W at the (10-11)[1-210] symmetric tilt grain boundary of hcp Ru, substituting on the most open Ru site, one solute atom per 0.66 nm² by r2SCAN (remark: this method missed its lab check) -> E_seg vs. substitutional solute in bulk Ru (E_seg < 0: segregation favored) -0.21 eV